Computed values

Task: estimate the r²SCAN result for a neutral Mg vacancy (VMg) in Mg2CoAl3 (space group P63/mmc, #194) (supercell size: 36 atoms).
Answer: mean radial shift ⟨Δr⟩ of the defect's first neighbours (negative if inward) -0.001 Å and maximum change in position of a host atom 0.156 Å